First-principles data

Ge$_{2}$CO$_{2}$ (space group I$\bar{4}$m2, No. 119), neutral O monovacancy (V$_{\mathrm{O}}$), under -0.5% of biaxial strain in the (001) plane (on the ordered crystal's own axes), 25-atom cell, from the pure elements by PBE+D3(BJ) -> formation energy E$_{f}$ 3.44 eV
wurtzite GaN (space group P63mc), neutral N interstitial, 36-atom cell, N-rich by MACE-MPA-0 (machine-learned potential) -> formation energy E$_{f}$ 3.65 eV
SnSi$_{3}$Ge$_{4}$ (space group P$\bar{4}$3m, No. 215), neutral Sn-on-Si antisite defect (Sn$_{\mathrm{Si}}$), 32-atom cell, from the pure elements by DFT-PBEsol -> formation energy E$_{f}$ 0.09 eV
half-Heusler lanthanum platinum bismuthide (space group F$\bar{4}$3m, No. 216), neutral H interstitial (H$_{\mathrm{i}}$), 24-atom cell, from the pure elements by rev-vdW-DF2 (remark: doubtful: it includes the strain energy of another functional's geometry) -> formation energy E$_{f}$ 0.73 eV
La<sub>2</sub>Ir<sub>2</sub>I (space group #194), neutral Ir-on-I antisite defect, 30-atom cell, from the pure elements by DFT-PBE -> formation energy E$_{f}$ 3.02 eV
Hf$_{3}$Cu$_{4}$Ge$_{2}$ (space group P$\bar{6}$2m, No. 189), neutral Cu monovacancy (V$_{\mathrm{Cu}}$) (9-fold site), 27-atom cell, from the pure elements by LAK (remark: doubtful: it includes the strain energy of another functional's geometry) -> formation energy E$_{f}$ 0.41 eV
SnPbSi$_{6}$ (space group R3m, No. 160), neutral Pb monovacancy (V$_{\mathrm{Pb}}$), 32-atom cell, from the pure elements by DFT-PBE -> formation energy E$_{f}$ 1.15 eV
SiGe$_{5}$N$_{8}$ (space group Pm, No. 6), neutral Ge monovacancy (V$_{\mathrm{Ge}}$) (site 1 of 5), 28-atom cell, from the pure elements by DFT (LDA) (remark: doubtful: it includes the strain energy of another functional's geometry) -> formation energy E$_{f}$ 9.90 eV
hafnium indium carbide MAX phase, neutral C monovacancy (V$_{\mathrm{C}}$), 32-atom cell, from the pure elements by PET-MAD-S 1.6 (machine-learned potential) -> formation energy E$_{f}$ 3.56 eV
NaCl-type tin selenide, neutral Cu interstitial (Cu$_{\mathrm{i}}$), 32-atom cell, from the pure elements by DFT-PBE (remark: doubtful: it includes the strain energy of another functional's geometry) -> formation energy E$_{f}$ 1.55 eV
chalcopyrite beryllium silicon nitride, neutral N self-interstitial (N$_{\mathrm{i}}$), 32-atom cell, from the pure elements by SevenNet-l3i5 (machine-learned potential) (remark: doubtful) -> formation energy E$_{f}$ 4.80 eV
GeSSe, neutral S-on-Se antisite defect (S$_{\mathrm{Se}}$) in a sheet, 36-atom cell, from the pure elements by MACE-MPA-0 (machine-learned potential) -> formation energy E$_{f}$ -0.19 eV
perovskite-type rubidium niobate (space group Amm2, No. 38), neutral Rb monovacancy (V$_{\mathrm{Rb}}$), 30-atom cell, from the pure elements by BLYP (remark: doubtful: it includes the strain energy of another functional's geometry) -> formation energy E$_{f}$ 3.55 eV
RuPt$_{4}$ (space group I4/mmm, No. 139), neutral Pt monovacancy (V$_{\mathrm{Pt}}$) (next to 8 Pt and 4 Ru), 25-atom cell, Pt-rich by DFT-PBE -> formation energy E$_{f}$ 1.54 eV
RbLi₂CaSe₄ (rubidium lithium calcium selenide) (space group Cm), neutral Rb interstitial (Rbᵢ), 32-atom simulation cell, with respect to the elemental phases by DFT-PBE (remark: doubtful: it includes the strain energy of another functional's geometry) -> formation energy E$_{f}$ 1.31 eV
Ba3ZrTi2O9 (space group Amm2), neutral Zr-on-Ti antisite, 30-atom cell, from the pure elements by PET-OMat-S (machine-learned potential) -> formation energy E$_{f}$ -0.86 eV
Cu2SeTe (space group Pmm2), neutral Se interstitial, 32-atom cell, from the pure elements by r²SCAN+D3(BJ) (remark: doubtful) -> formation energy E$_{f}$ 1.74 eV
SrCaAl$_{2}$O$_{6}$ (space group P4/mmm, No. 123), neutral Al monovacancy (V$_{\mathrm{Al}}$), 30-atom cell, from the pure elements by MACE-MPA-0 (machine-learned potential) -> formation energy E$_{f}$ 11.93 eV
SnGeCSi$_{5}$ (space group P1, No. 1), neutral Ge-on-C antisite defect (Ge$_{\mathrm{C}}$), 32-atom cell, from the pure elements by PET-OMAD-S (machine-learned potential) -> formation energy E$_{f}$ -1.31 eV
Pb$_{4}$S$_{2}$SeTe (space group P$\bar{1}$, No. 2), neutral Se monovacancy (V$_{\mathrm{Se}}$), 32-atom cell, from the pure elements by PET-OMAD-S (machine-learned potential) -> formation energy E$_{f}$ 2.25 eV
ScGeBiTe$_{4}$, neutral Bi-on-Sc antisite defect (Bi$_{\mathrm{Sc}}$) in a sheet, 28-atom cell, from the pure elements by MACE-MPA-0 (machine-learned potential) -> formation energy E$_{f}$ 2.39 eV
titanium monosilicide (space group Cmmm, No. 65), neutral Ti monovacancy (V$_{\mathrm{Ti}}$), 32-atom cell, Si-rich by DFT (LDA) (remark: doubtful: it includes the strain energy of another functional's geometry) -> formation energy E$_{f}$ 0.95 eV
Ta$_{4}$Co$_{2}$N (space group Fd$\bar{3}$m, No. 227), neutral Ta-on-Co antisite defect (Ta$_{\mathrm{Co}}$), 28-atom cell, from the pure elements by DFT-PBE -> formation energy E$_{f}$ 1.13 eV
GaAlN$_{2}$ (space group P3m1, No. 156), neutral Al-on-Ga antisite defect (Al$_{\mathrm{Ga}}$) (site 1 of 3), 48-atom cell, from the pure elements by DFT-PBEsol (remark: doubtful: it includes the strain energy of another functional's geometry) -> formation energy E$_{f}$ -1.86 eV